Computed values

Task: estimate the HISS+SOC result for a (101) slab of HfPt₂ (about 13 Å thick ({301} on the underlying tetragonal axes)).
Answer: calculated energy gap 0.00 eV